compound & symmetry & case & functional & remark & result \\
\hline
Si & No. 227 & He on an interstitial site at the Shockley partial with a 90° angle between Burgers vector and dislocation line, Burgers vector 1/6⟨112⟩, line along ⟨110⟩, glide plane (111), core structure: glide set, with the double-period reconstruction, one defect per 15.4 Å of line & dielectric-dependent r²SCAN hybrid on r²SCAN geometries & the same calculation in r2SCAN missed its lab check & defect–dislocation interaction energy at defect charge q = 0, with attraction counted as positive 0.56 eV \\
InP & No. 216 & tellurium on the phosphorus sublattice at the In-core 90° Shockley partial dislocation, Burgers vector 1/6⟨112⟩, line along ⟨110⟩, glide plane (111), core structure: glide set, with the double-period reconstruction, one defect per 16.7 Å of line & r2SCAN & this method missed its lab check in Si; includes the potential of a charged line, which depends on the cell & segregation energy to the dislocation with EF at VBM + 0.54 eV, sign chosen so that positive means attraction 0.54 eV; segregation energy to the dislocation with EF at VBM + 1.03 eV, sign chosen so that positive means attraction 0.54 eV \\
Ge & Fd-3m & Zn on Ge's site at the Lomer edge dislocation, Burgers vector 1/2⟨110⟩, line along ⟨110⟩, glide plane (001), core structure: 5/7 ring, one defect per 16.1 Å of line & HSE06 on r²SCAN geometries & the same calculation in r2SCAN missed its lab check in Si; an electronic state is unsure; the crystal between the cell's cores is strongly sheared & segregation energy to the dislocation with EF at VBM + 0.05 eV, sign chosen so that positive means attraction 1.11 eV; segregation energy to the dislocation with EF at VBM + 0.14 eV, sign chosen so that positive means attraction 1.11 eV \\
Nb & No. 229 & Nb-site Ti impurity at the screw dislocation (b = 1/2⟨111⟩), Burgers vector b = 1/2⟨111⟩, ξ = ⟨111⟩, linear defect density of 1 per 8.5 Å & RPBE on PBEsol geometries & the same calculation in r2SCAN missed its lab check in other metals & binding energy to the dislocation (positive = attractive) 0.12 eV \\
GaN & No. 186 & Y substituting for Ga at a mixed (a+c) threading dislocation, 1/3⟨11-23⟩ dislocation on (1-100), line parallel to [0001], energetically preferred core among those found, defect–defect distance along the line 10.4 Å & r2SCAN & this method missed its lab check in Si; may not be converged with the cell's size & defect–dislocation interaction energy at defect charge q = 0, with attraction counted as positive 2.28 eV \\
CdTe & F-43m & interstitial Na at the Cd core of the 30° Shockley partial, Burgers vector 1/6⟨112⟩, line along ⟨110⟩, glide plane (111), core structure: glide set, unreconstructed, one defect per 18.5 Å of line & dielectric-dependent r²SCAN hybrid on r²SCAN geometries & the same calculation in r2SCAN missed its lab check in Si; only the best place tried, as it's hardly bound or is repelled; includes the potential of a charged line, which depends on the cell & defect–dislocation interaction energy at defect charge q = +1, with attraction counted as positive -0.10 eV \\
AlN & No. 186 & Sc substituting for Al at a mixed (a+c) threading dislocation, 1/3⟨11-23⟩ dislocation on (1-100), line parallel to [0001], energetically preferred core among those found, defect–defect distance along the line 10.0 Å & dielectric-dependent r²SCAN hybrid on r²SCAN geometries & the same calculation in r2SCAN missed its lab check in Si; may not be converged with the cell's size & defect–dislocation interaction energy at defect charge q = 0, with attraction counted as positive 1.56 eV \\
GaSb & No. 216 & H interstitial at the Sb-core 90° Shockley partial dislocation, Burgers vector 1/6⟨112⟩, line along ⟨110⟩, glide plane (111), core structure: glide set, with the double-period reconstruction, one defect per 17.3 Å of line & HSE06 on r²SCAN geometries & the same calculation in r2SCAN missed its lab check in Si; includes the potential of a charged line, which depends on the cell; an electronic state is unsure & segregation energy from the bulk (charge state +1) to the dislocation core (charge state -1), Fermi level at mid-gap, sign chosen so that positive means attraction 0.99 eV; defect–dislocation interaction energy at defect charge q = -1, with attraction counted as positive 1.20 eV \\
Ta & No. 229 & Ta-site Sc impurity at the screw dislocation (b = 1/2⟨111⟩), Burgers vector b = 1/2⟨111⟩, ξ = ⟨111⟩, linear defect density of 1 per 8.5 Å & PBEsol & the same calculation in r2SCAN missed its lab check & binding energy to the dislocation (positive = attractive) 0.28 eV \\
AlSb & No. 216 & missing antimony atom at the aluminum-terminated core of the 30° Shockley partial, Burgers vector 1/6⟨112⟩, line along ⟨110⟩, glide plane (111), core structure: glide set, with its core atoms paired along the line, one defect per 17.5 Å of line & r2SCAN & this method missed its lab check in Si & defect–dislocation interaction energy at defect charge q = 0, with attraction counted as positive 1.04 eV \\
AlAs & F-43m & Si on As's site at the As core of the 30° Shockley partial, Burgers vector 1/6⟨112⟩, line along ⟨110⟩, glide plane (111), core structure: glide set, with its core atoms paired along the line, one defect per 16.1 Å of line & r2SCAN & this method missed its lab check in Si; includes the potential of a charged line, which depends on the cell & defect–dislocation interaction energy at defect charge q = -1, with attraction counted as positive 0.90 eV \\
Ag & No. 225 & substitutional Ar on the Ag site at the 1/2⟨110⟩ edge dislocation, b = 1/2⟨110⟩, line direction ⟨112⟩, slip plane (111), defect spacing of 9.9 Å along the line & RPBE on PBEsol geometries & the same calculation in r2SCAN missed its lab check & binding energy to the dislocation (positive = attractive) 0.49 eV \\